Computed values

Task: estimate the r2SCAN+rVV10 result for isolated Mo(ads) on biaxially strained Cu(100) (ε = −1.5%, compressive).
Answer: shortest distance to an Cu atom at the most stable adsorption site 2.60 Å, height h at the preferred adsorption site, above the top atom of the clean surface 1.93 Å, Bader charge at the preferred adsorption site 0.37 e and absolute value of the Hirshfeld-projected spin moment on the adatom, most stable site 4.05 μ_B